First-principles data

orthorhombic Cd2Sn2AsP3 in Fmm2; PET-OMAD-S (machine-learned potential); total energy with respect to the C2-ordered phase: 16.67 meV/atom
triclinic GeSnSi4N8 in P1, -2.4% axial strain in the [100] direction; GGA-PBEsol; volume: 10.6 Å³/atom